Crystal, Space group, Method, Mean bond length at the Pd site for 14-fold coordination [angstrom], Mean bond length at the Pt site for 14-fold coordination [angstrom]
Ta10PdPt, "C2/m, #12", r2SCAN, 3.010, 3.011